Computed values

Sc$_{5}$YN$_{6}$ [C2/m] | r²SCAN | total magnetic moment per atom 0.00 Bohr magnetons per atom